Calculated properties

According to r2SCAN meta-GGA, C on N's site next to Ge on Si's site in beta-Si3N4 in P63/m (charge +1, on the N site with 3 Si at 1.73 Å) has a N QTAIM charge (single atom, 2.2 Å from the defect centre, lower-valued of 2 site types there) of -2.11 e, a Bader charge on a single N atom at 2.2 Å from the defect centre, the higher of 2 distinct values there of -1.87 e, a Bader charge of one N atom 2.3 Å from the defect center of -2.12 e, an average net Bader charge of 2 silicon atoms at a distance of 2.4 Å from the defect centre of 3.04 e, a Bader charge of one N atom 2.5 Å from the defect center of -2.08 e and a Bader charge of one Si atom 2.7 Å from the defect center of 3.08 e.